First-principles data

δ-manganese(II) orthogermanate | DFT-r2SCAN | avg. spin mag. moment per Mn (own + induced) 4.92 Bohr magnetons
Bi₆FeNb₃O₁₈ [P1] | r2SCAN+U | elastic modulus c11 171 GPa | elastic modulus c12 16.4 GPa | elastic modulus c13 60.3 GPa | elastic modulus c22 141 GPa | elastic modulus c23 43.3 GPa | elastic modulus c33 107 GPa
Sr₃RhO₆ [C2/m] | DFT-r2SCAN | elastic modulus c11 188 GPa | elastic modulus c12 50.8 GPa | elastic modulus c13 85.4 GPa | elastic modulus c22 164 GPa | elastic modulus c23 95.8 GPa | elastic modulus c33 170 GPa
SrMgPd2Ga [I-4m2] | DFT-r2SCAN | D(E_F) 0.43 per eV per atom
ordered PtTe₁.₅Se₀.₅ [C2/m] | r2SCAN+rVV10 | color coordinate L* 82 | CIELAB a* -1 | yellowness (b*) -1 | CIE 1976 a,b chroma 2
LaNiPdGa [P3̄m1] | DFT-r2SCAN | mean Bader charge on lanthanum atoms 1.47 e | mean Bader charge on nickel atoms -0.61 e | mean Bader charge on palladium atoms -0.89 e | mean Bader charge on gallium atoms 0.03 e
Ti₁₂PtAl₃ [P4/mmm] | DFT-r2SCAN | average volume of titanium atoms by Bader partitioning 14.0 Å³ | average volume of platinum atoms by Bader partitioning 28.3 Å³ | average volume of aluminum atoms by Bader partitioning 22.2 Å³
SrZn₆Al₄ [P6̄m2] | DFT-r2SCAN | absorptive part of the interband relative permittivity at 3 eV 12 | absorptive part of the interband relative permittivity at 5 eV 2.6
BaMgSn [Pnma] | DFT-r2SCAN | elastic modulus c11 73.7 GPa | elastic modulus c12 17.4 GPa | elastic modulus c13 20.6 GPa | elastic modulus c22 70.5 GPa | elastic modulus c23 28.7 GPa | elastic modulus c33 40.2 GPa
RuZn₂Ga [P2₁/m] | DFT-r2SCAN | nearest-neighbour Zn–Zn distance 2.48 angstrom | distance between the nearest ruthenium and gallium atoms 2.55 angstrom
ScMg₃ [P6₃/mmc] | DFT-r2SCAN | Mg quadrupolar coupling constant C_Q (absolute value) 3.21 MHz | highest ν_NQR(Mg) 0.893 MHz
Sr₂Ni₃AgSb₄ [P4̄m2] | DFT-r2SCAN | real permittivity ε′ at 633 nm -1.6 | imaginary part of the dielectric function at 633 nm 6.7